{"formula": "chalcopyrite AgInS2", "sg": "I-42d", "case": "-1.5% uniaxial strain along [110], other dimensions held", "measured": "unstrained AgInS2 (chalcopyrite, I-42d): band gap = 1.9 eV (298 K, low-temperature form)", "xc": "HSE06", "calculated band gap [eV]": 1.57}
{"formula": "YAuPb", "sg": "P6_3/mmc", "case": "on the lattice of YCuPb", "xc": "HSE06", "calculated band gap [eV]": 0.00}
{"formula": "SrBr2 (strontium bromide)", "sg": "R-3m", "xc": "PBE0", "calculated band gap [eV]": 6.16}
{"formula": "La2Sn2O7", "sg": "Fd-3m", "measured": "band gap = 4.5 eV (pyrochlore)", "xc": "PBE0", "calculated band gap [eV]": 5.19}
{"formula": "Ca5Pt2Sn", "sg": "I4/mcm", "xc": "HSE06", "calculated band gap [eV]": 0.00}
{"formula": "Tl3AsS3", "sg": "R3m", "case": "+1.6% biaxial strain in the (0001) plane, other dimensions held", "xc": "GW (G0W0@PBE)", "calculated band gap [eV]": 1.46}
{"formula": "Pt3Fe3Cu2", "sg": "Cmmm", "xc": "HSE12s", "calculated band gap [eV]": 0.00}
{"formula": "Ti6NiAs2", "sg": "P-62m", "xc": "HSE06", "calculated band gap [eV]": 0.00}